PBEsol gives anatase TiO2 with 2 Dy for Ti and 1 O vacancy in 12 formula units (lowest arrangement found, stress-free, space group P1, the ideal anatase cell's axes a ≤ b, single domain at 0 K and fixed strain) (remark: the same calculation in r2SCAN+rVV10 missed its lab check; the anatase cell is partly reconstructed; the cell is polar, so this may be a frozen ferroelectric's response) a Tr(ε_static)/3 of 30.3, a zero-frequency relative permittivity along a of 26.6, a static εr along b of 33.2 and a c-axis static dielectric constant of 31.0.
binary-encounter-Bethe (BEB) theory on Hartree-Fock orbitals with an ωB97M-V threshold predicts that gaseous InH3(PMe3) (name: trihydrido(trimethylphosphine)indium) (remark: not checked against measurements) has a total electron-impact ionization cross section Q_ion(70 eV) of 17.3 Å², a total electron-impact ionization cross section Q_ion(100 eV) of 16.6 Å², a total electron-impact ionization cross section Q_ion(200 eV) of 13.1 Å², a total electron-impact ionization cross section Q_ion(500 eV) of 7.71 Å² and a total electron-impact ionization cross section Q_ion(1000 eV) of 4.69 Å².